1. interstitial O near the interface of SiO2 on Si0.75Ge0.25(001) strained to Si, depth 1.8 Å in Si0.75Ge0.25 (interface 1), 2-fold Si coordination for q = 0, 2-fold for q = -2: hybrid DFT (HSE06) (remark: one site in one model; shallow levels aren't counted; the defect moves or rebonds away from this site) defect charge q stable over the whole Si0.75Ge0.25 bandgap 0.00 e